First-principles data

Li5PuO5 [No. 12] | r2SCAN | shortest Li–O bond length 1.92 Å | shortest Pu–O bond length 2.07 Å
LiBaCeBr6 [No. 163] | r²SCAN+U | shortest Li–Br bond length 2.78 Å | shortest Ce–Br bond length 2.92 Å | shortest Ba–Br bond length 3.24 Å
CaPd2Al3 [No. 191] | r2SCAN | shortest Pd–Al bond length 2.58 Å | shortest Ca–Pd bond length 2.97 Å
NbHSe2 [No. 160] | r²SCAN+rVV10 | shortest Nb–H bond length 1.98 Å | shortest H–Se bond length 2.64 Å | shortest Nb–Se bond length 2.64 Å
CaLuCuSe3 [No. 63] | r2SCAN | shortest Cu–Se bond length 2.42 Å | shortest Lu–Se bond length 2.80 Å | shortest Ca–Se bond length 2.98 Å
CuBeAsO4 [I-4] | r2SCAN | shortest Be–O bond length 1.63 Å | shortest As–O bond length 1.70 Å | shortest Cu–O bond length 2.10 Å
Sr2AuZn [No. 11] | r2SCAN | shortest Au–Zn bond length 2.68 Å | shortest Sr–Zn bond length 3.27 Å
LaInGeSe4 [No. 4] | r²SCAN+rVV10 | shortest Ge–Se bond length 2.35 Å | shortest La–Se bond length 3.03 Å | shortest In–Se bond length 3.09 Å